First-principles data

D03 Mg3Y (Fm-3m), neutral Mg vacancy (next to 8 Mg), 32-atom cell by DFT-r2SCAN => average outward displacement of the defect's nearest neighbors -0.139 Å, greatest distance moved by any host atom 0.139 Å
Mg$_{4}$AgIn$_{5}$ (P4/mmm), neutral vacant Mg site (site 1 of 2), 40-atom simulation cell by DFT-r2SCAN => average outward displacement of the defect's nearest neighbors -0.029 Å, greatest distance moved by any host atom 0.065 Å
Ag$_{2}$SnBiTe$_{4}$ (P2/m), neutral Ag-on-Sn antisite defect, 32-atom simulation cell by DFT-r2SCAN => average outward displacement of the defect's nearest neighbors -0.015 Å, greatest distance moved by any host atom 0.191 Å
CaBi2O6 (P42/mnm), neutral Bi vacancy, 36-atom cell by DFT-r2SCAN => average outward displacement of the defect's nearest neighbors 0.071 Å, greatest distance moved by any host atom 0.837 Å
Sc$_{3}$Zn$_{2}$Ga (P4/mmm), neutral vacant Sc site (next to 4 Ga and 4 Zn), 24-atom simulation cell by DFT-r2SCAN => average outward displacement of the defect's nearest neighbors -0.227 Å, greatest distance moved by any host atom 0.242 Å
Sn$_{4}$Ge$_{4}$SSe$_{7}$ (Pm), neutral vacant Sn site (site 3 of 3), 32-atom simulation cell by r²SCAN+rVV10 => average outward displacement of the defect's nearest neighbors 0.033 Å, greatest distance moved by any host atom 0.643 Å
MgZn$_{5}$SSe$_{5}$ (Pm), neutral Mg-on-Zn antisite defect (site 4 of 5), 24-atom simulation cell by DFT-HSE06 => average outward displacement of the defect's nearest neighbors 0.064 Å, greatest distance moved by any host atom 0.089 Å
Ni$_{3}$Cu (Imm2), neutral vacant Ni site (next to 4 Cu and 8 Ni), 36-atom simulation cell by DFT-PBEsol => average outward displacement of the defect's nearest neighbors -0.026 Å, greatest distance moved by any host atom 0.063 Å
Pb$_{2}$CdSnTe$_{4}$ (P4mm), neutral vacant Cd site, 32-atom simulation cell by DFT-r2SCAN => average outward displacement of the defect's nearest neighbors 0.145 Å, greatest distance moved by any host atom 0.188 Å
LiCl$_{2}$ (P$\bar{1}$), neutral vacant Cl site (1-fold site), 24-atom simulation cell by DFT-PBEsol => average outward displacement of the defect's nearest neighbors 0.277 Å, greatest distance moved by any host atom 0.313 Å
MgCdTe$_{2}$ (C2/m), neutral Mg-on-Cd antisite defect, 48-atom simulation cell by DFT-r2SCAN => average outward displacement of the defect's nearest neighbors -0.038 Å, greatest distance moved by any host atom 0.057 Å
KSO4 (P-1), neutral O vacancy (site 3 of 4), 24-atom cell by DFT-r2SCAN => average outward displacement of the defect's nearest neighbors -0.300 Å, greatest distance moved by any host atom 0.378 Å
Ba$_{6}$NO$_{3}$F$_{2}$ (C2/m), neutral vacant O site (site 1 of 2), 36-atom simulation cell by DFT-r2SCAN => average outward displacement of the defect's nearest neighbors 0.102 Å, greatest distance moved by any host atom 0.119 Å
Zr$_{3}$N$_{2}$ (Immm), neutral vacant N site, 35-atom simulation cell by DFT-r2SCAN => average outward displacement of the defect's nearest neighbors 0.052 Å, greatest distance moved by any host atom 0.076 Å
Zr$_{3}$PtNiAuZn$_{3}$ (P3), neutral Au-on-Zr antisite defect, 27-atom simulation cell by DFT-r2SCAN => average outward displacement of the defect's nearest neighbors -0.004 Å, greatest distance moved by any host atom 0.166 Å
ZrPt$_{6}$Zn$_{5}$ (C2/m), neutral vacant Zn site (site 2 of 3), 36-atom simulation cell by DFT-r2SCAN => average outward displacement of the defect's nearest neighbors -0.028 Å, greatest distance moved by any host atom 0.170 Å
Hf2TaNbC4 (R-3m), neutral Nb vacancy, 32-atom cell by DFT-r2SCAN => average outward displacement of the defect's nearest neighbors 0.073 Å, greatest distance moved by any host atom 0.075 Å
GaAl$_{2}$N$_{2}$As (P3m1), neutral vacant N site (site 1 of 4), 48-atom simulation cell by DFT-r2SCAN => average outward displacement of the defect's nearest neighbors -0.193 Å, greatest distance moved by any host atom 1.012 Å
BeGaAlSe4 (I-4), neutral Al vacancy, 56-atom cell by DFT-HSE06 => average outward displacement of the defect's nearest neighbors -0.065 Å, greatest distance moved by any host atom 0.066 Å
InGa$_{3}$P$_{3}$As (Cm), neutral vacant P site (site 1 of 4), 32-atom simulation cell by DFT-r2SCAN => average outward displacement of the defect's nearest neighbors -0.135 Å, greatest distance moved by any host atom 0.446 Å
Sr$_{3}$Fe$_{2}$SnO$_{9}$ (P$\bar{3}$), neutral vacant Sr site (site 2 of 2), 45-atom simulation cell by DFT-r2SCAN => average outward displacement of the defect's nearest neighbors 0.103 Å, greatest distance moved by any host atom 0.131 Å
CaAu6Zn6 (C2/m), neutral Au vacancy (site 1 of 3), 26-atom cell by DFT-r2SCAN => average outward displacement of the defect's nearest neighbors -0.011 Å, greatest distance moved by any host atom 0.052 Å
K3AuSn4 (Pmmn), neutral Au vacancy, 32-atom cell by DFT-r2SCAN => average outward displacement of the defect's nearest neighbors -0.013 Å, greatest distance moved by any host atom 0.146 Å
Co3Pt5 (Cmmm), neutral Pt vacancy (site 2 of 3), 32-atom cell by DFT-r2SCAN => average outward displacement of the defect's nearest neighbors -0.057 Å, greatest distance moved by any host atom 0.072 Å
SnGe$_{3}$ (C2), neutral vacant Sn site (site 1 of 2), 36-atom simulation cell by DFT-r2SCAN => average outward displacement of the defect's nearest neighbors -0.442 Å, greatest distance moved by any host atom 0.570 Å
MgHf$_{12}$Al$_{3}$ (P4/mmm), neutral Mg-on-Al antisite defect (site 1 of 2), 32-atom simulation cell by DFT-r2SCAN => average outward displacement of the defect's nearest neighbors 0.030 Å, greatest distance moved by any host atom 0.046 Å
Ba$_{2}$Pd$_{4}$Zn$_{3}$Ga (P$\bar{4}$m2), neutral vacant Zn site (4-fold site), 30-atom simulation cell by DFT-r2SCAN => average outward displacement of the defect's nearest neighbors 0.033 Å, greatest distance moved by any host atom 0.077 Å
PuB$_{2}$C (R$\bar{3}$m), neutral vacant B site, 24-atom simulation cell by DFT-PBEsol (remark: doubtful: the result may have an error that comes from the set-up or the analysis) => average outward displacement of the defect's nearest neighbors -0.176 Å
Ga$_{6}$AlN$_{7}$ (Cm), neutral Ga-on-N antisite defect (site 2 of 7), 28-atom simulation cell by DFT-r2SCAN => average outward displacement of the defect's nearest neighbors 0.291 Å, greatest distance moved by any host atom 0.349 Å
Y$_{6}$C$_{3}$Se$_{2}$ (C2/m), neutral vacant C site (site 2 of 2), 33-atom simulation cell by DFT-r2SCAN => average outward displacement of the defect's nearest neighbors 0.136 Å, greatest distance moved by any host atom 0.206 Å
PbSn$_{4}$S$_{5}$ (I4), neutral S-on-Sn antisite defect, 30-atom simulation cell by DFT-r2SCAN => average outward displacement of the defect's nearest neighbors 0.283 Å
UWB4 (Cmmm), neutral B vacancy (site 1 of 3), 24-atom cell by DFT-PBEsol => average outward displacement of the defect's nearest neighbors 0.112 Å, greatest distance moved by any host atom 0.183 Å